First-principles data

BaSrRhSi (R3m)
functional: PET-OMat-S (machine-learned potential)
ΔEf: -0.51 eV per atom